crystal, symmetry, method, volume per atom [Å^3/atom]
Ag2HgSnSTe3, Cc, PBEsol, 30.4